Simulation summary

crystal & space group & functional & ε$_∞$ (r2SCAN) \\
\hline
La$_4$Mg$_3$O$_9$ & Cc & DFT-r2SCAN & 4.12 \\
Zn$_2$AlO$_2$N & Cmc2$_1$ & DFT-r2SCAN & 4.12 \\
perite (PbBiO$_2$Cl) & - & DFT-r2SCAN & 5.31 \\
Ca$_5$Al$_2$Sb$_6$ & Pbam & DFT-r2SCAN & 11.85 \\